Computed values

K3TaPoSe3 (R3m) / r2SCAN shifted to the HSE06 gap+SOC / n(E ⊥ c) at 589 nm: 2.49 / refractive index at 589 nm for light polarized along c: 2.67
NbVCo2Si2 (Pm) / r2SCAN shifted to the HSE06 gap / refractive index at 589 nm approximately along c*: 5.78 / refractive index n at 7° from [100] (λ = 589 nm): 5.87 / refractive index n_b at 589 nm: 5.90
Tl3PuF7 (Cm) / r2SCAN shifted to the HSE06 gap / refractive index n at 589 nm for polarisation normal to (100): 1.74 / refractive index n_b at 589 nm: 1.78 / refractive index at 589 nm for light polarized along c: 1.80
CsK2CdCl5 (Immm) / r2SCAN+rVV10 shifted to the HSE06 gap / refractive index n along [100] at λ = 589 nm: 1.67 / refractive index n_b at 589 nm: 1.66 / refractive index at 589 nm for light polarized along c: 1.67
Bi2CdO4 (I4_1/amd) / r2SCAN shifted to the HSE06 gap / n(E ⊥ c) at 589 nm: 2.22 / refractive index at 589 nm for light polarized along c: 2.24
Na3PaO4 (Fmmm) / r2SCAN shifted to the HSE06 gap / refractive index n along [100] at λ = 589 nm: 1.75 / refractive index n_b at 589 nm: 1.86 / refractive index at 589 nm for light polarized along c: 1.79
Na2(OH)I (P2_1/m) / r2SCAN shifted to the HSE06 gap / 589 nm refractive index for polarization 8° off the c-axis: 1.77 / refractive index n_b at 589 nm: 1.78 / refractive index at 589 nm nearly normal to the bc plane: 1.78
CaCeAs2 (R-3m) / r2SCAN+rVV10 shifted to the HSE06 gap / n(E ⊥ c) at 589 nm: 4.90 / refractive index at 589 nm for light polarized along c: 4.43
K4Y3ScO8 (R-3m) / r2SCAN shifted to the HSE06 gap / n(E ⊥ c) at 589 nm: 1.86 / refractive index at 589 nm for light polarized along c: 1.79
Cs2Ge4O7 (P-3m1) / r2SCAN shifted to the HSE06 gap / n(E ⊥ c) at 589 nm: 1.86 / refractive index at 589 nm for light polarized along c: 1.81
Rb2Bi(ClO4)5 (P-1) / r2SCAN shifted to the HSE06 gap+SOC / principal refractive index at 589 nm (31° from b): 1.65 / 589 nm refractive index for polarization 59° off the c-axis: 1.67 / 589 nm refractive index for polarization 31° off the c-axis: 1.68
Cs2MnVSe4 (Fddd) / r2SCAN+rVV10 shifted to the HSE06 gap / refractive index n along [100] at λ = 589 nm: 3.30 / refractive index n_b at 589 nm: 2.22 / refractive index at 589 nm for light polarized along c: 2.19
La2BiAs3 (Imm2) / r2SCAN+rVV10 shifted to the HSE06 gap / refractive index n along [100] at λ = 589 nm: 3.77 / refractive index n_b at 589 nm: 4.87 / refractive index at 589 nm for light polarized along c: 5.15
CaSbO2I (Cmcm) / r2SCAN shifted to the HSE06 gap / refractive index n along [100] at λ = 589 nm: 2.31 / refractive index n_b at 589 nm: 2.20 / refractive index at 589 nm for light polarized along c: 2.30
CsRbTl2F4 (P2/m) / r2SCAN shifted to the HSE06 gap / RI (λ = 589 nm, ⊥ ab plane): 1.76 / refractive index n_b at 589 nm: 1.79 / refractive index n along [100] at λ = 589 nm: 1.79
RbScPuCl6 (P-31c) / r2SCAN+rVV10 shifted to the HSE06 gap / n(E ⊥ c) at 589 nm: 0.16 / refractive index at 589 nm for light polarized along c: 1.75
LiPF (P-3m1) / r2SCAN+rVV10 shifted to the HSE06 gap / n(E ⊥ c) at 589 nm: 2.61 / refractive index at 589 nm for light polarized along c: 1.94
CdAl2Br6Cl2 (P-3) / r2SCAN+rVV10 shifted to the HSE06 gap / n(E ⊥ c) at 589 nm: 1.83 / refractive index at 589 nm for light polarized along c: 1.80
KTlV2Br8 (R-3) / r2SCAN+U+rVV10 shifted to the HSE06 gap / n(E ⊥ c) at 589 nm: 1.92 / refractive index at 589 nm for light polarized along c: 1.94
Mg2CoV2O8 (Cmce) / r2SCAN+U shifted to the HSE06 gap / refractive index n along [100] at λ = 589 nm: 2.23 / refractive index n_b at 589 nm: 2.10 / refractive index at 589 nm for light polarized along c: 2.17
CeBr2Cl6 (C2/c) / r2SCAN+rVV10 shifted to the HSE06 gap / refractive index n at 589 nm for polarisation normal to (100): 1.93 / refractive index n_b at 589 nm: 2.27 / refractive index at 589 nm for light polarized along c: 2.34
Ba4LaTiNb3O15 (P3m1) / r2SCAN shifted to the HSE06 gap / n(E ⊥ c) at 589 nm: 2.27 / refractive index at 589 nm for light polarized along c: 2.20
NpHfN2Te (P2_1/m) / r2SCAN shifted to the HSE06 gap / refractive index n at 24° from [100] (λ = 589 nm): 3.35 / principal refractive index at 589 nm (15° from b): 3.63 / 589 nm refractive index for polarization 4° off the c-axis: 3.77
RaSrGa4O8 (Imm2) / r2SCAN shifted to the HSE06 gap / refractive index n along [100] at λ = 589 nm: 1.78 / refractive index n_b at 589 nm: 1.81 / refractive index at 589 nm for light polarized along c: 1.80